P_Ir at the Σ3 (111)[1-10] STGB in CsCl-type IrAl, substituting on the most open Ir site, one solute atom per 0.62 nm² by r²SCAN (remark: not checked against measurements) -> solute segregation energy, referenced to a substitutional site in bulk IrAl (negative values favour segregation) -2.02 eV